First-principles data

Sc-doped tetragonal (P42/nmc) Hf0.5Zr0.5O2 with Sc on 12.5% of cation sites and compensating vacancies on 3.12% of O sites, in-plane cell vectors of the polar phase's (111) plane scaled by +2% biaxial strain, own orientation of lowest energy, one special quasi-random Hf14Zr14Sc4O62 cell by DFT-LDA (remark: not checked against measurements; the tetragonal cell is distorted, and is tetragonal only on average) → average ion-clamped dielectric constant ε∞ 5.23
polar orthorhombic (Pca21) Hf0.5Zr0.5O2 with Y on 12.5% of the cation sites and compensating vacancies on 3.12% of the O sites, fully relaxed Hf14Zr14Y4O62 supercell, one special quasi-random structure by DFT-LDA (remark: not checked against measurements) → average ion-clamped dielectric constant ε∞ 5.14
Sc/Ta co-doped tetragonal HfO2 (P42/nmc) with 12.5% Sc and 12.5% Ta on the cation sites, fully relaxed Hf24Sc4Ta4O64 supercell, one special quasi-random structure by DFT-LDA (remark: not checked against measurements; the tetragonal cell is distorted, and is tetragonal only on average) → average ion-clamped dielectric constant ε∞ 5.28
monoclinic (P21/c) HfO2 with Er on 12.5% of the cation sites and compensating vacancies on 3.12% of the O sites, stress-free, one quasi-random Hf28Er4O62 cell by DFT-LDA (remark: not checked against measurements) → average ion-clamped dielectric constant ε∞ 4.85